Calculations on the (001) La₂Al₂Ge₃ surface in C2/m (Ge termination above Al) with r²SCAN yield a surface energy of 0.87 J m⁻². With r²SCAN, we obtain for the (110) La₅Pt₂ surface in C2/c (La termination above LaPt) a surface energy of 0.91 J m⁻². Calculations on the (10-11) ThAu₂ surface in P6/mmm (Au termination above Th) with r²SCAN yield a surface energy of 1.13 J m⁻². With r²SCAN+U, we obtain for the (100) AgMo₃O₆(PO₄)₂ surface in P2₁/m (Ag termination above O) a surface energy of 0.14 J m⁻². With r²SCAN+rVV10, we obtain for the (10-11) surface of La3MgBi5 in P63/mcm (ending in half a plane of LaBi over Bi) a surface energy of 0.83 J m⁻². Calculations on the (110) YZr₂N₃ surface in I4/mmm (YZr₂N₃ termination above YZr₂N₃) with r²SCAN yield a surface energy of 1.34 J m⁻². With r²SCAN+U, we obtain for the (11-1) Cs₂NaMnF₆ surface in C2/m (Cs termination above F) a surface energy of 0.27 J m⁻². With r²SCAN, we obtain for the (101) YRh₂B₂C surface in I4/mmm (a half-occupied layer of Y termination above Rh) a surface energy of 2.04 J m⁻². With r²SCAN, we obtain for the (10-10) surface of Tl in P63/mmc (ending in Tl over Tl) a surface energy of 0.34 J m⁻². Experimentally, Tl (phase not stated) has a mean surface energy of 0.56 J/m² (553 K). With r²SCAN, we obtain for the (110) MgAl₄O₇ surface in C2/c (O termination above Al) a surface energy of 1.77 J m⁻². Calculations on the (1-13) FeCrF₅ surface in P-1 (F termination above FeCrF₃) with r²SCAN+U yield a surface energy of 0.65 J m⁻². With r²SCAN, we obtain for the (10-1) surface of La2Ti2O7 in P21 (ending in O over O) a surface energy of 1.13 J m⁻².